DFT results

DD-RSH-CAM with spin-orbit coupling run on Cd2TiO4 in #227 finished: calculated band gap = 4.94 eV
DFT-r2SCAN run on Ba3Ti3O8 in #65 (remark: the magnetic order is undecided) finished: net magnetization = 0.04 Bohr magnetons per atom